compound  symmetry  method  minimum principal strain per unit electric field along the polar axis [pC/N]  highest piezoelectric coupling k² for thickness-shear vibration [%]  maximum e31,f [C/m²]  maximum energy harvesting figure of merit e31,f²/ε [GPa]
Li2ZrWO6  R3  PBEsol  -1.0  21.5  2.34  14.7